{"formula": "Cs2CeCl6 (cesium cerium chloride)", "sg": "P-3m1", "case": "mobile electrons", "xc": "r²SCAN with spin–orbit coupling", "remark": "The undoped crystal's own electrons and holes change the coefficient by 10 μV/K or more up to 10¹⁹ per cm³ at 900 K, and the second set's often at heavier doping and lower temperature too. Those values, of which some even have their sign reversed, hang on the gap, and on giving electrons and holes the same relaxation time. r2SCAN usually makes a gap too narrow. HSE06 gives these bands a gap of 3.09 eV; The electrons are so heavy that they may hop rather than move in bands, which the calculation assumes", "Seebeck coefficient at 300 K (doping 1e+19 per cm³) [μV/K]": -576, "Seebeck coefficient at 300 K (doping 1e+20 per cm³) [μV/K]": -377, "Seebeck coefficient at 300 K (doping 1e+21 per cm³) [μV/K]": -170}
{"formula": "La-Ir-Pd-Sn compound LaIrPdSn2", "sg": "P21/m", "xc": "r2SCAN meta-GGA", "field gradient Vzz (Ir) [×10²¹ V/m²]": 0.66, "field gradient's asymmetry (Ir)": 0.21}
{"formula": "Li4CrOsO6 (lithium chromium osmium oxide)", "sg": "C2", "xc": "r2SCAN meta-GGA", "Neel temperature [K]": 134, "mean field temperature [K]": 264, "Curie Weiss temperature [K]": -268, "magnon bandwidth [meV]": 49, "fastest magnon speed [km/s]": 16}
{"formula": "BaAl2Ti2O8", "sg": "P-3", "case": "electrons", "xc": "HSE06 with spin–orbit coupling", "remark": "The electrons are so heavy that they may hop rather than move in bands, which the calculation assumes", "Seebeck coefficient at 300 K (doping 1e+18 per cm³) [μV/K]": -801, "Seebeck coefficient at 300 K (doping 1e+19 per cm³) [μV/K]": -603, "Seebeck coefficient at 300 K (doping 1e+20 per cm³) [μV/K]": -405, "Seebeck coefficient at 300 K (doping 1e+21 per cm³) [μV/K]": -212}
{"formula": "MgZr2Ti", "sg": "P4/mmm", "xc": "r2SCAN meta-GGA", "lowest plasmon [eV]": 13.93, "width of hyperbolic range [eV]": 0.00}
{"formula": "Co-Ag-Ga compound Co4AgGa5", "sg": "P4/mmm", "xc": "r²SCAN with spin–orbit coupling", "magnetic anisotropy constant [MJ/m³]": -0.11, "magnetic anisotropy energy [meV per magnetic atom]": -0.021}
{"formula": "Zr-Mn-Fe compound Zr6MnFe", "sg": "Amm2", "xc": "r2SCAN meta-GGA", "mean spins with what they induce (Mn) [μB]": 2.45, "mean spins with what they induce (Fe) [μB]": 0.93}
{"formula": "Sr2CaAsN", "sg": "Imma", "xc": "HSE06 with spin–orbit coupling", "undoped Seebeck coefficient with scattering by density of states (600 K) [μV/K]": -665, "undoped Seebeck coefficient with scattering by density of states (900 K) [μV/K]": -504}
{"formula": "Sr2CaPuO6 (strontium calcium plutonium oxide)", "sg": "P21/c", "xc": "r²SCAN+U", "sizes of spin moments (with spin-orbit coupling, Pu) [μB]": 0.02, "net spin moment (with spin-orbit coupling) [μB per formula unit]": 0.01}
{"formula": "Mg-Pt-Au compound MgPtAu", "sg": "Cmcm", "case": "197Au Mössbauer spectrum", "xc": "r2SCAN meta-GGA", "quadrupole splitting (Au) [mm/s]": 1.47, "field gradient Vzz (Au) [×10²¹ V/m²]": 12.2, "field gradient's asymmetry (Au)": 0.92}
{"formula": "Y-Sc-Zn compound YScZn", "sg": "I4mm", "xc": "r2SCAN meta-GGA", "field gradient Vzz (Y) [×10²¹ V/m²]": -3.16, "field gradient's asymmetry (Y)": 0.01, "field gradient Vzz (Sc) [×10²¹ V/m²]": -0.23, "field gradient's asymmetry (Sc)": 0.93, "quadrupole coupling size (Sc) [MHz]": 1.22, "highest NQR line (Sc) [MHz]": 0.236}
{"formula": "C20H22AuF6N2O6Sb", "sg": "P-1", "xc": "r²SCAN+rVV10", "quadrupole coupling size (Au) [MHz]": 823, "highest NQR line (Au) [MHz]": 414}
{"formula": "Sr-Pt-Zn compound SrPtZn6", "sg": "P4/mmm", "xc": "r2SCAN meta-GGA", "field gradient Vzz (Pt) [×10²¹ V/m²]": 4.46, "field gradient's asymmetry (Pt)": 0.00}
{"formula": "amorphous Al0.25Hf0.125O0.625", "case": "silver interstitial (Ag_i)", "xc": "HSE06 hybrid DFT", "remark": "this method failed its lab check; a learned potential made the glass", "standard deviation over sites of the transition level above valence band (+3/+2) [eV]": 0.28, "standard deviation over sites of the transition level above valence band (+3/+1) [eV]": 0.21}
{"formula": "Mo-Pt-Cu compound Mo2Pt9Cu", "sg": "P4/mmm", "xc": "r²SCAN with spin–orbit coupling", "orbital moments (spins along c, Mo) [μB]": 0.024, "orbital moments (spins along a, Mo) [μB]": 0.019}
{"formula": "Rh7B3", "sg": "P63mc", "xc": "r2SCAN meta-GGA", "lowest plasmon [eV]": 23.56, "width of hyperbolic range [eV]": 0.00}
{"formula": "Hf2GeN", "sg": "P63/mmc", "xc": "r2SCAN meta-GGA", "width of hyperbolic range [eV]": 0.00}
{"formula": "Ca-Pt-Zn compound Ca4Pt2Zn3", "sg": "C2/m", "xc": "r2SCAN meta-GGA", "field gradient Vzz (Pt) [×10²¹ V/m²]": 18.6, "field gradient's asymmetry (Pt)": 0.43}
{"formula": "La-Au-Ga compound La2Au6Ga3", "sg": "R-3c", "xc": "r2SCAN meta-GGA", "field gradient Vzz (Au) [×10²¹ V/m²]": 12.2, "field gradient's asymmetry (Au)": 0.88}
{"formula": "Nb-Fe-Pt compound NbFe2Pt3", "sg": "P4/mmm", "xc": "r²SCAN with spin–orbit coupling", "orbital moments (spins along c, Fe) [μB]": 0.057, "orbital moments (spins along a, Fe) [μB]": 0.059}
{"formula": "Y-Ir-Ag compound Y4Ir2Ag", "sg": "R-3m", "xc": "r2SCAN meta-GGA", "field gradient Vzz (Ir) [×10²¹ V/m²]": 2.24, "field gradient's asymmetry (Ir)": 0.00, "quadrupole coupling size (Ir) [MHz]": 44.2, "highest NQR line (Ir) [MHz]": 22.1}
{"formula": "CsEuTaS4 (cesium europium tantalum sulfide)", "sg": "P21/m", "xc": "r²SCAN+U", "Curie temperature [K]": 0.71, "mean field temperature [K]": 1.4, "Curie Weiss temperature [K]": 1.4, "magnon bandwidth [meV]": 0.18, "spin wave stiffness [meV Å²]": 0.27, "exchange stiffness [pJ/m]": 0.00}
{"formula": "CrRhAs2 (chromium rhodium arsenide)", "sg": "Pmn21", "xc": "r²SCAN with spin–orbit coupling", "magnetic anisotropy constant [MJ/m³]": 0.25, "magnetic anisotropy energy [meV per magnetic atom]": 0.10, "magnetic anisotropy field [T]": 1.3, "magnetic hardness parameter": 1.18, "bound on the energy product [kJ/m³]": 45}
{"formula": "BaPb2Te3 (barium lead telluride)", "sg": "Immm", "xc": "r²SCAN+rVV10 shifted to the HSE06 gap", "direct absorption at 589 nm [per μm]": 12, "efficiency of an ideal solar cell 0.5 μm thick by direct absorption [%]": 21.4}